DFT results

With r2SCAN, we obtain for Hf3Ti7Ga3Sb3 (space group No. 189) a net moment of 0.00 μB per atom.

Calculations on MnTa2(P2O7)3 (space group No. 14) with r2SCAN+U yield a net moment of 0.17 μB per atom.

With r2SCAN, we obtain for CrMnPd14 (space group No. 123) a net moment of 0.24 μB per atom.

With r2SCAN, we obtain for Ni3Pt7 (space group No. 2) a net moment of 0.52 μB per atom.

Calculations on K3NpPu3Te8 (space group No. 166) with r2SCAN+rVV10 yield a net moment of 0.80 μB per atom.

With r2SCAN+U, we obtain for Ca6Fe7V3O24 (space group No. 220) a net moment of 0.12 μB per atom. In the lab, Ca3Fe2(Fe1.5V1.5)O12 (alloy, garnet, Ia-3d) shows a saturation moment per atom of 0.115 μB (ceramic, extrapolated to 0 K).

Calculations on Ba3ZnPu2O9 (space group No. 164) with r2SCAN yield a net moment of 0.00 μB per atom.

With r2SCAN+rVV10, we obtain for LiInNpBr6 (space group No. 163) a net moment of 0.00 μB per atom.

With r2SCAN, we obtain for Y5Si4 (space group No. 92) a net moment of 0.11 μB per atom.

With r2SCAN, we obtain for Sr2Cu(PO4)2 (space group No. 12) a net moment of 0.00 μB per atom.

Calculations on Zr5TiAl3 (space group No. 193) with r2SCAN yield a net moment of 0.00 μB per atom.

With r2SCAN, we obtain for Y4RhSb (space group No. 11) a net moment of 0.00 μB per atom.

With r2SCAN, we obtain for LiCeIrH6 (space group F-43m) a net moment of 0.00 μB per atom.

Calculations on SrU(BO3)2 (space group R-3) with r2SCAN+U yield a net moment of 0.20 μB per atom.

Calculations on KPuBr6 (space group R-3) with r2SCAN+rVV10 yield a net moment of 0.00 μB per atom.

With r2SCAN, we obtain for EuGeRuO6 (space group No. 149) a net moment of 0.00 μB per atom.

With r2SCAN, we obtain for KYbW2O8 (space group No. 15) a net moment of 0.08 μB per atom.

Calculations on Co2PaOsO8 (space group No. 65) with r2SCAN+U yield a net moment of 0.00 μB per atom.

Calculations on Sc5InGe2 (space group No. 140) with r2SCAN yield a net moment of 0.00 μB per atom.

With r2SCAN, we obtain for Y4AlTe (space group No. 62) a net moment of 0.06 μB per atom.

Calculations on Na4LiFeF8 (space group No. 65) with r2SCAN+U yield a net moment of 0.36 μB per atom.

Calculations on EuPdSbO6 (space group No. 163) with r2SCAN yield a net moment of 0.67 μB per atom.

With r2SCAN+rVV10, we obtain for Tl3Mn2PaTe6 (space group No. 12) a net moment of 0.00 μB per atom.

With r2SCAN+U+rVV10, we obtain for Tl3MoBr7 (space group No. 8) a net moment of 0.00 μB per atom.